DFT results

With DFT-r2SCAN, we obtain for Ba(BF4)F (#31) an energy above hull of 0.0 meV/atom, a cohesive energy of 5.46 eV/atom and a density of 4.25 g/cm³.